According to HSE06 on r²SCAN geometries, an O vacancy with one H 3.4 Å away (charge 0; as H on metal; the missing O was bonded to 3 In and 1 Zn; the metals nearest to the vacant site are Ga at 1.7 Å, In at 1.8 Å, In at 2.3 Å, Zn at 2.9 Å and In at 3.6 Å) in amorphous In-Ga-Zn-O (In:Ga:Zn = 2:1:1) (remark: not checked against measurements; a learned potential made the glass; this form is never the stable one in HSE06) has an overall ESR hyperfine broadening from In, Ga and H nuclei (standard deviation σ) of 114.0 mT, a root-mean-square width of the entire electron spin resonance spectrum arising from indium, gallium and hydrogen hyperfine interactions (neglecting the nucleus that broadens it most) of 63.0 mT and a participation ratio (PR) of the spin density as a fraction of a roughly 170-atom cell of 0.036.

According to DFT (r2SCAN), an O vacancy holding one H (charge 0; as H on metal; the missing O was bonded to 1 Ga and 2 Zn; nearest metals Ga at 1.9 Å, Zn at 1.9 Å, Zn at 2.2 Å, Zn at 3.4 Å and Ga at 3.8 Å) in am-InGaZnO<sub>4</sub> (remark: not checked against measurements; a learned potential made the glass; it may ionize in a larger cell; this form is never the stable one in HSE06) has an overall ESR hyperfine broadening from In, Ga and H nuclei (standard deviation σ) of 140.1 mT, a root-mean-square width of the entire electron spin resonance spectrum arising from indium, gallium and hydrogen hyperfine interactions (neglecting the nucleus that broadens it most) of 28.1 mT and a participation ratio (PR) of the spin density as a fraction of a roughly 170-atom cell of 0.027.

At the LAK on r²SCAN geometries level, an O vacancy holding one H (charge 0; as H on metal; the missing O was bonded to 2 In and 1 Zn; nearest metals Zn at 1.9 Å, In at 2.1 Å, In at 2.9 Å, In at 3.2 Å and In at 3.4 Å) in non-crystalline In-Zn oxide of metal composition In:Zn = 1:1 (remark: not checked against measurements; a learned potential made the glass; it may ionize in a larger cell; this form is never the stable one in HSE06) shows an overall ESR hyperfine broadening from In, Ga and H nuclei (standard deviation σ) of 808.7 mT, a root-mean-square width of the entire electron spin resonance spectrum arising from indium, gallium and hydrogen hyperfine interactions (neglecting the nucleus that broadens it most) of 16.8 mT and a participation ratio (PR) of the spin density as a fraction of a roughly 160-atom cell of 0.027.

According to HSE06 on r²SCAN geometries, an O vacancy (charge +1) in amorphous In-Ga-Zn-O (In:Ga:Zn = 1:2:1) (remark: not checked against measurements; a learned potential made the glass; such forms are almost never the stable ones; some sites may ionize in a larger cell; some sites aren't minima in HSE06) has a total In, Ga and H hyperfine broadening of the ESR signal (1σ), average of 34 sites of 199.8 mT, a σ of the entire EPR pattern (In, Ga and H hfs), min of 34 sites of 19.4 mT, a largest overall EPR linewidth (standard deviation) from In, Ga and H hyperfine interactions across 34 sites of 773.8 mT and a 1σ spread of ΔB<sub>rms</sub> for the full ESR pattern from In, Ga and H hyperfine splittings (34 sites) of 195.3 mT.